Computed values

| Crystal | Symmetry | Theory | Result |
|---|---|---|---|
| MgTe | F-43m | r2SCAN+rVV10 | electron effective mass m* 0.29 m₀ |
| NaCuCl2 | Pnma, No. 62 | DFT-r2SCAN | mean Na Bader volume 9.2 Å3; mean Cu Bader volume 18.8 Å3; mean Cl Bader volume 31.5 Å3 |
| K3Ni2O4 | P21/m, No. 11 | r2SCAN+U | asymptotic Curie temperature 3.2 K |
| MgMoO4 | P2/c, No. 13 | DFT-r2SCAN | G 38.3 GPa; E 105 GPa; Poisson's ratio ν 0.37; density 4.18 g/cc; bulk modulus under hydrostatic loading 126 GPa; universal elastic anisotropy (A_U) 1.1 |
| DyPSe4 | P-1, No. 2 | r2SCAN+rVV10 shifted to the HSE06 gap | long-wavelength index of refraction 2.54; ε_inf 6.46; real part of the complex refractive index at 589 nm 2.77; birefringence Δn at long wavelengths 0.208; birefringence value (Δn) at λ = 589 nm 0.261; energy at which direct absorption first reaches 1 per micrometre 2.41 eV |
| NaLaCdTe3 | Cmcm, No. 63 | r2SCAN+rVV10 | La quadrupolar coupling magnitude 34.8 MHz; highest-frequency La NQR line 7.45 MHz; V_zz(Cd) -4.23 ×10²¹ V/m²; Cd quadrupolar asymmetry parameter η_Q 0.64 |
| ZrBe2 | P6/mmm | DFT-r2SCAN | L* (CIELAB colour) 75; a* 7; b* (CIELAB color) 14; chroma in the CIE L*a*b* colour space 16 |
| LaMnGe3 | Cmmm | DFT-r2SCAN | La 5d PDOS per atom integrated over occupied states 2.2; DOS-weighted average of E − E_F over occupied La 5d states -2.71 eV; La 4f PDOS per atom integrated over occupied states 0.2; DOS-weighted average of E − E_F over occupied La 4f states -1.76 eV; Mn 3d PDOS per atom integrated over occupied states 5.7; DOS-weighted average of E − E_F over occupied Mn 3d states -2.86 eV |